Simulation summary

| Compound | Symmetry | Case | Method | Remark | Result |
|---|---|---|---|---|---|
| gas-phase reaction Ge2H6 → GeH(GeH3) + H2 | - | - | ωB97M(2)//PBE0-D3(BJ) | not checked against measurements | enthalpy change of the reaction at 298 K 163.3 kJ mol⁻¹ |
| dissociation of adsorbed CH3NH2 into adsorbed CH3 and NH2 on Si-terminated C49 TiSi2(021) (lattice parameters a < c < b) | - | - | harmonic transition-state theory on rev-vdW-DF2 | this method missed its lab check on barriers | log₁₀ of the forward rate constant k_f (s⁻¹) at 200 °C -0.2; log₁₀ of the forward rate constant k_f (s⁻¹) at 300 °C 2.3; log₁₀ of the forward rate constant k_f (s⁻¹) at 400 °C 4.1; log₁₀(k_−1/s⁻¹), reverse step, per site with θ = 1 for each reacting adsorbate, T = 300 °C -12.5; reactive sticking coefficient at 300 °C (log10) -6.0 |
| tetragonal tungsten disilicide | I4/mmm, #139 | titanium at the tungsten position (Ti_W) | r2SCAN + defect scattering theory | not checked against measurements; only the initial slope, as a whole at.% may add far less; may not be converged with the cell's size | orientationally averaged specific residual resistivity (dilute limit) 54.9 μΩ cm per at.%; a-axis residual resistivity per atomic percent in the dilute limit 62.7 μΩ cm per at.%; Δρ_0,c per at.% in the dilute limit 39.3 μΩ cm per at.% |
| amorphous InGaZnO_x (In/Ga/Zn molar ratio 1/2/1) | - | Ga atom (neighbours O at 1.82, 1.87 and 1.89 Å; H at 1.58 Å; nearest metal Zn at 2.86 Å; 1.58 Å from the defect) at an O vacancy holding one H (charge 0; as H on metal; the missing O was bonded to 2 Ga and 1 Zn; nearest metals Ga at 1.6 Å, Zn at 2.1 Å, Ga at 2.3 Å, Ga at 3.1 Å and Zn at 3.1 Å) | HSE06 on r2SCAN geometries | not checked against measurements; a learned potential made the glass; this method's Ga and In couplings were 30 to 70% too small in two measured radicals; the isotropic part lacks core polarization; this form is never the stable one in HSE06 | isotropic average Tr(A)/3 of the ⁶⁹Ga hyperfine tensor 49.4 MHz; smallest-magnitude principal component of the ⁶⁹Ga HFC tensor 43.7 MHz; intermediate-magnitude principal value of the ⁶⁹Ga hyperfine tensor 44.2 MHz; largest-magnitude principal component of the gallium-69 hyperfine interaction 60.4 MHz |
| SiClI3 on δ-Ni2Si(100), Ni-terminated, in the b < a < c axis setting | - | - | detailed balance with unit sticking on RPBE//rev-vdW-DF2 | the same calculation in rev-vdW-DF2 missed its lab check on binding energies; some starts fell apart, so it may be short-lived | log10 k_des (s⁻¹) at 200 °C 12.4; log10 k_des (s⁻¹) at 300 °C 13.2; log10 k_des (s⁻¹) at 400 °C 13.7 |
| 4H-SiC | P63mc | Ti on Si's site, 4H polytype, quasi-cubic (k) Si site, neutral, 1e20 defects/cm³, averaged over directions | PBEsol (partly with r2SCAN force constants) + T-matrix and Boltzmann transport | the same calculation in r2SCAN missed its lab check; from a small supercell, whose images affect the defect strongly | lattice contribution to thermal conductivity at 300 K including boundary scattering with L_b = 20 nm 25.7 W/(m K); lattice contribution to thermal conductivity at 300 K including boundary scattering with L_b = 100 nm 57.0 W/(m K); lattice contribution to thermal conductivity at 300 K including boundary scattering with L_b = 1000 nm 111 W/(m K) |
| gas-phase dissociation RuCp⁻ → Ru + Cp⁻ | - | - | ωB97M-V//ωB97X-D3(BJ) | not checked against measurements; a ground state's spin is unsure; an atom's spin-orbit lowering may be too small | energy of dissociation at 0 K 2.02 eV |
| second TS of NH3-promoted hydrolytic Si–N bond scission in aqueous SiF3-NHSiH3 (a molecular model of silicon nitride) | - | 3 further explicit waters, etchant at 1 mol/L, associative path; at this point: 2 H transfers | B3LYP-D4/C-PCM | - | Si-N bond distance (bond to the leaving group) 1.717 angstrom; imaginary frequency magnitude 565 cm-1 |
| aqueous-phase hydrolysis of the In-P linkage by water in the In(OH)2(H2O)-PH2 cluster representing InP | - | no further explicit waters, etchant at 1 mol/L, hydrolysis | ωB97M-V/C-PCM//B3LYP-D4 | this method missed its lab check; the change with temperature is unreliable; a lower path may exist; the metal has fewer neighbors than in many solids, so may react far more easily than its film; the metal may hold too few waters; ωB97M-V's barriers on metals are below measured ones | base-10 logarithm of the per-bond Eyring rate (s⁻¹) in neat water at 80 °C -7.8; base-10 logarithm of the per-bond Eyring rate (s⁻¹) in neat water at 160 °C -4.8 |
| perovskite superlattice with SrTiO3 and SrZrO3 layered parallel to the (111) plane | - | space group P21/c, 1 then 1 cation planes repeated, stress-free, pseudocubic axes c ≥ b ≥ a | PBEsol | the same calculation in PBEsol on the r2SCAN+rVV10 structure missed its lab check | optical dielectric constant along the a axis 5.36; high-frequency dielectric constant along b 5.38; optical dielectric constant along the c axis 5.38 |
| Al in place of one Ir atom 0.8 Å below the Si-terminated IrSi(011) surface | - | axes b < a < c | RPBE on rescaled rev-vdW-DF2 geometries | the same calculation in rev-vdW-DF2 missed its lab check on pure metals | ΔE_sub (Al from Al(s), Ir to Ir(s)) 0.22 eV |
| amorphous InGaZnO_x (In/Ga/Zn molar ratio 10/1/1) | - | H atom (of a hydroxyl; nearest O at 0.990 and 1.57 Å; its O has In at 2.08 Å (which has 5 O), In at 2.20 Å (6 O), In at 2.58 Å (7 O)) at interstitial H (charge -1; as a hydroxyl; nearest metals In at 2.6 Å, In at 2.7 Å, In at 2.7 Å, In at 2.8 Å and In at 2.9 Å) | HSE06 on r2SCAN geometries | such values missed their lab check, which had only other elements; a learned potential made the glass; it may ionize in a larger cell; metals trap two of the electrons, and in HSE06 such forms are almost never as stable as charge +1 | quadrupolar coupling C_Q(²H) 0.208 MHz; electric-field-gradient (EFG) asymmetry η 0.01 |
| surface-bound Co(CH3N(CH2)CH2CH2N(CH3)CH3) on CoSi2 (111), Si-terminated | - | - | optB88-vdW//rev-vdW-DF2 | the same calculation in rev-vdW-DF2 missed its lab check | reaction energy to form it from solid cobalt and gaseous CH4, NH3 and H2 4.15 eV |
| (110) face of bare tungsten | - | ordered monolayer of the phosphonic acid C12H11O3P (R-PO(OH)2 → RPO3H* + ½ H2, R = biphenyl-4-yl), surface density 4.72 molecules per nm², 2 in each cell | BEEF-vdW on rev-vdW-DF2 geometries | this kind of calculation missed its lab check; such changes were mostly too negative | work function change upon coating -2.56 eV |
| gas-phase reaction CH3N(CH3)CHCH2 → CH3NCHCH2 + CH3 | - | - | r2SCAN-D4//PBE0-D3(BJ) | - | molar reaction enthalpy at 298 K 251.5 kJ mol⁻¹ |
| wurtzite aluminum nitride | - | oxygen at the nitrogen position (O_N) | r2SCAN with HSE06 band edges | a charge may not be stable; a further charge may be stable; this method missed its lab check | highest stable defect charge state 1 e; lowest stable defect charge state -1 e |
| dissociative electron attachment to gas-phase MoCl3I yielding MoCl3⁻ + I | - | - | PBE0-D3(BJ)//ωB97X-D3(BJ) | not checked against measurements | minimum energy thermochemically required for the reaction at 0 K -0.20 eV |
| AlH(CH3)* on Al/Ni-terminated NiAl(110) precovered with 7.5 Cl*/nm² | - | A = 0.94 nm² | r2SCAN+rVV10//rev-vdW-DF2 | the same calculation in rev-vdW-DF2 missed its lab check on clean surfaces | formation energy from bulk Al and gaseous CH4 -0.99 eV; change in adsorption energy relative to the clean surface (positive = weaker binding) -0.32 eV |
| unsupported w-GaN(0001) film (P6_3mc, 4 cation layers) | - | bare, faces named by its polarization as cut | r2SCAN+rVV10 | not checked against measurements; the film left that phase as it relaxed, and what it became depends on the search | eff. coordination no., cation layer 1 from the positive-polarization side 3.0; eff. coordination no., cation layer 2 from the positive-polarization side 3.0; eff. coordination no., cation layer 3 from the positive-polarization side 3.0; eff. coordination no., cation layer 4 from the positive-polarization side 3.0 |
| amorphous indium gallium oxide with an atomic In:Ga ratio of 3:1 | - | Ga atom (bonded to 4 O; 2.17 Å from the defect) at an O vacancy holding one H (charge +1; as H on metal; the missing O was bonded to 1 In and 2 Ga; nearest metals Ga at 1.8 Å, Ga at 2.2 Å, In at 2.3 Å, In at 3.2 Å and Ga at 3.2 Å) | r²SCAN | not checked against measurements; a learned potential made the glass; without the cell's charged background, about 0.2 eV higher per unit of positive charge; with the core hole its sign may differ | initial-state ΔBE(Ga 1s) vs. the Ga mean in the defect-free film 0.78 eV; ΔE_B(Ga 1s, initial state) with respect to the same site in the defect-free cell 0.46 eV |
| wurtzite ZnO | P63mc | Ge on Zn's site, charge +2 | r²SCAN | such values missed their lab check, which had only other elements | mean initial-state Zn 2p binding energy shift of 12 atoms at 3.3 Å from the defect centre, relative to the pristine crystal 1.05 eV |
| rutile germanium oxide | - | phosphorus at the germanium position (P_Ge), defects of charge +1 at 1×10²⁰ cm⁻³, 300 K, single-mode relaxation time approximation, no scattering by free electrons or holes | PBEsol (partly with r2SCAN force constants) + T-matrix and Boltzmann transport | the same calculation in r2SCAN missed its lab check on dopants that give free carriers; the defect's scattering is probably a little low | upper cutoff frequency for 50% of the cumulative phonon thermal conductivity 3.7 THz; cutoff phonon mean free path for 50% accumulation of κ_lat 61 nm |
| hcp metallic lead | P63/mmc, #194 | - | PBEsol + Boltzmann transport with electron-phonon scattering | the phonons aren't converged | phonon-limited electrical resistivity along a at 295 K 15.3 μΩ·cm; ρ_c(295 K), phonon-limited 13.1 μΩ·cm; phonon-limited electrical resistivity at 295 K from the direction-averaged conductivity 14.5 μΩ·cm; phonon-limited electron mean free path at 295 K, calculated as ρλ divided by the phonon-limited resistivity 5.71 nm |
| the gas-phase dissociation SnMeF2⁻ → SnF2 + CH3⁻ | - | - | ωB97M-V//ωB97X-D3(BJ) | not checked against measurements | energy of dissociation at 0 K 3.57 eV |
| amorphous InGaZnO_x (In/Ga/Zn molar ratio 3/1/2) | - | Zn atom (bonded to 4 O at 1.95 to 2.04 Å), defect-free quenched configuration #1 | LAK on r2SCAN geometries | such values missed their lab check; a learned potential made the glass | QCC C_Q for Zn-67 -15.5 MHz |
| amorphous InGaZnO4 quenched at 270 K/ps | - | Zn atom (bonded to 4 O; 3.28 Å from the defect) at an O vacancy (charge 0; the missing O was bonded to 2 In and 2 Zn; nearest metals In at 1.4 Å, Zn at 2.0 Å, Zn at 2.0 Å, Zn at 3.3 Å and Ga at 3.3 Å) | r²SCAN | not checked against measurements; a learned potential made the glass; the structure isn't a minimum in HSE06; includes a lasting rearrangement of the glass; with the core hole its sign may differ | initial-state ΔBE(Zn 1s) vs. the Zn mean in the defect-free film -0.08 eV; ΔE_B(Zn 1s, initial state) with respect to the same site in the defect-free cell -0.07 eV |
| bare monoclinic HfO2(001) | - | ordered monolayer of the carboxylic acid C5H10O2 (R-COOH → RCOO* + H*, R = butyl, H* on a surface anion), 3.79 molecules per nm², 1 per cell | rev-vdW-DF2 | this kind of calculation missed its lab check; such changes were mostly too negative; includes a rearrangement of the surface | vacuum level shift ΔE_vac on coating, excluding band bending -1.83 eV |
| AlF3 in its bulk form | R-3c | etch reaction AlF3(s) + 2 NMe3(g) → AlF3(NMe3)2(g) | rev-vdW-DF2//r2SCAN+rVV10 | only r2SCAN+rVV10 has a lab check's verdict | overall reaction energy, normalised to the number of atoms removed 0.02 eV |
| the gas-phase dissociative ionization e⁻ + i-C3F7OCH3 → CH3OC(CF3)2 + F⁺ + 2 e⁻ | - | parent molecule: heptafluoroisopropyl methyl ether | ωB97M-V//ωB97X-D3(BJ) | - | minimum energy thermochemically required for the reaction at 0 K 22.16 eV |
| α-cristobalite SiO2(101) with 4.9 single Si-OH groups per nm² | - | reaction O-H* + SiMe3Cl + pyridine → O-SiMe3* + pyridine·HCl (first ligand exchange), surface supercell of 1.63 nm² | RPBE//r2SCAN+rVV10 | not checked against measurements | E_ads of both co-adsorbed molecules before reaction (negative if bound) -0.14 eV; ΔE_rxn from the separated reactants to the separated products -0.22 eV; reaction energy for the lowest-energy site found, between separated reactants and separated products -0.19 eV; energy change from separated reactants to products still adsorbed on the surface 0.35 eV; energy needed to release the adsorbed product into the gas phase -0.57 eV |
| OH-terminated amorphous TiO2 (4.1 OH nm⁻²) | - | reaction O-H* + Ru(tmm)(CO)3 → O-Ru(CO)3(tmm·H)* (Ru(tmm)(CO)3 = tricarbonyl(trimethylenemethane)ruthenium) at a full inhibitor layer of 3-hexyne (bound by hexyne + H* → C6H11*; 2.7 per nm²), supercell area of 1.46 nm² | optB88-vdW//r2SCAN+rVV10 | not checked against measurements; one patch of a glass that a learned potential made | ΔE‡ relative to the separated reactants 1.32 eV; energy barrier with respect to the adsorbed state 1.98 eV; transition-state energy difference between the inhibited and uninhibited surfaces (inhibited − uninhibited, each at its best site) 1.22 eV; adsorbed-product state energy with respect to the isolated reactants 0.28 eV |
| Au3Cd | Pm-3m | (110) top surface, current along [001], single crystal with fully diffuse surfaces | r2SCAN + a Boltzmann size-effect model | not checked against measurements; its bulk resistivity comes from a calculation that missed its lab check | ρ_film (5 nm, 295 K) 15.7 μΩ·cm; ρ_film (10 nm, 295 K) 10.9 μΩ·cm; ρ_film (20 nm, 295 K) 8.44 μΩ·cm |